Computed values

Formula; Symmetry; Method; Remark; Calculated band gap [eV]; observed
orthorhombic Rb₂LiGaAs₂; Ibam, orthorhombic; HSE06+D3; -; 1.88; -
orthorhombic Pb₃Ti₂O₇; Cmc2₁, orthorhombic; HSE06; -; 3.45; -
orthorhombic Ga₂Te₃; C222₁, orthorhombic; HSE06; -; 1.04; Ga2Te3 (defect zincblende, F-43m): band gap = 1.35 eV
tetragonal CsIn₂SbSe₂; P4̄m2, tetragonal; G0W0 with spin-orbit coupling; -; 1.00; -
Na2O; Fm-3m; evGW0; -; 4.92; -
α-GaGeTe; -; HSE06; -; 0.90; -
tetragonal Mg₂SiTe₄; I4̄, tetragonal; HSE06; -; 2.13; -
tetragonal Ta₃Ru₈Al₅; I4/mmm, tetragonal; r2SCAN; -; 0.00; -
Cu2Zn7Se8; Imm2; HSE06; -; 1.50; -
TmMg2SbN4; P2/c; HSE06; 4f levels left out; 3.27; -
CsBe4P3; P4/mmm; HSE06; -; 1.45; -
hexagonal Y₃Th₂Sn₃; P6₃/mcm, hexagonal; r2SCAN; -; 0.00; -